Calculated properties

| crystal | theory | formation energy from the elements [eV per atom] |
|---|---|---|
| elpasolite Rb₂KFeF₆ | r²SCAN | -2.93 |